Computed values

A C atom (in a molecule with no bond to the surface; bonded to 3 C) of intact adsorbed benzaldehyde on amorphous SiO2 with 4.1 OH per nm² (coverage 0.69 per nm²) was studied in r²SCAN ΔSCF on r²SCAN+rVV10 geometries (remark: its lab check passed, but had no case like this; one small patch, and a learned potential made the glass; the surface is metastable, as it has a lower form; at best metastable, as a reacted form is lower), where its carbon 1s ionisation energy referred to the adsorbate-free surface's vacuum level after calibration against a single measured line equals 290.73 eV.